First-principles data

Ir (space group Fm$\bar{3}$m, no. 225), free-standing (111) slab, 1.78 nm thick,, slab of 8 atomic layers, ordered F adlayer (7.8 atoms/nm²) on the top surface, 300 K, transport along [10$\bar{1}$]; DFT (r2SCAN) (remark: not checked against measurements); ballistic conductance per unit width at E − E$_{F}$ = -0.2 eV: 34.0 G₀/nm; ballistic conductance per unit width at E − E$_{F}$ = -0.1 eV: 33.5 G₀/nm; ballistic conductance per unit width at E − E$_{F}$ = +0.1 eV: 32.3 G₀/nm; ballistic conductance per unit width at E − E$_{F}$ = +0.2 eV: 33.1 G₀/nm